Simulation summary

According to r2SCAN, InNaO (P4/mmm) has a D(E) averaged from about 0.4 eV below to about 0.4 eV above E$_{F}$ of 0.209 states/eV per atom.